water interstitial (H2O or 2 OH) in amorphous In-Ga-Zn oxide of atomic ratio In:Ga:Zn = 1:1:2 by r²SCAN (remark: a learned potential made the glass; not checked against measurements, and a related check on crystals missed) → standard deviation over sites beside voids of the energy as two hydroxyls less that as the whole molecule 0.30 eV